DFT results

compound & case & method & remark & distance of closest approach r$_{0}$ at E = 1 eV [Å] & distance of closest approach r$_{0}$ at E = 3 eV [Å] & distance of closest approach r$_{0}$ at E = 10 eV [Å] & distance of closest approach r$_{0}$ at E = 30 eV [Å] & distance of closest approach r$_{0}$ at E = 100 eV [Å] & distance of closest approach r$_{0}$ at E = 300 eV [Å] \\
\hline
two-atom system of uncharged Ca and Te in free space & head-on impact, CM-frame energies, lowest electronic state obtained & scalar-relativistic r2SCAN & not checked against measurements & 2.034 & 1.942 & 1.744 & 1.472 & 1.153 & 0.863 \\